r²SCAN gives Zn₂Sn₂GeO₈ in No. 5 a mean distance from Ge to its 6 nearest neighbours of 1.920 Å and a mean distance from Sn to its 6 nearest neighbours of 2.069 Å.
r²SCAN gives Mg₂Hf₃GeO₁₀ in No. 8 a mean distance from Ge to its 6 nearest neighbours of 1.951 Å and a mean distance from Hf to its 6 nearest neighbours of 2.084 Å.
r²SCAN gives Hf₂SnGeO₈ in No. 21 a mean distance from Ge to its 6 nearest neighbours of 1.924 Å.